With rev-vdW-DF2, we obtain for Cu₂TeI (R3m, no. 160) a magnetic moment of 0.00 Bohr magnetons per atom. Calculations on GdAg₄Ir₃(SO₄)₈ (C2/m, no. 12) with HSEsol (remark: the magnetic order is undecided) yield a magnetic moment of 0.15 Bohr magnetons per atom. Calculations on Mg2Cu (P6222) with r2SCAN yield a magnetic moment of 0.00 Bohr magnetons per atom. Calculations on ZrAg₆Al₂ (I4/mmm, no. 139) with PBEsol yield a magnetic moment of 0.00 Bohr magnetons per atom. Calculations on LuSbBr₃ (P3̄, no. 147) with r²SCAN+rVV10 yield a magnetic moment of 0.00 Bohr magnetons per atom. With r²SCAN+rVV10, we obtain for Hg3Cd8MoS12 (P1) a magnetic moment of 0.00 Bohr magnetons per atom. Calculations on HfN (P6₃/mmc, no. 194) with PBEsol yield a magnetic moment of 0.00 Bohr magnetons per atom. With r2SCAN, we obtain for V2W (Cmme) a magnetic moment of 0.00 Bohr magnetons per atom. With r2SCAN, we obtain for Pd₅AlTe (P4/mmm, no. 123) a magnetic moment of 0.00 Bohr magnetons per atom. Calculations on Na3OCl (Pm-3m) with r2SCAN yield a magnetic moment of 0.00 Bohr magnetons per atom. With r2SCAN, we obtain for Mg₂TlIn₅Si₂As₂P₈ (P4̄2₁m, no. 113) a magnetic moment of 0.00 Bohr magnetons per atom. Calculations on ordered Cs₀.₂₅Na₀.₇₅Li₃GeO₄ (I4/m, no. 87) with r2SCAN yield a magnetic moment of 0.00 Bohr magnetons per atom. With r²SCAN0, we obtain for RbAg₇Bi₈F₃₂ (P4/mmm, no. 123) a magnetic moment of 0.00 Bohr magnetons per atom. Calculations on Hf4MoTe4 (I4/m) with r2SCAN yield a magnetic moment of 0.00 Bohr magnetons per atom. Calculations on TlSbO2 (C2/c) with r2SCAN yield a magnetic moment of 0.00 Bohr magnetons per atom. Calculations on PoO₂ (Fm3̄m, no. 225) with r²SCAN0 yield a magnetic moment of 0.00 Bohr magnetons per atom.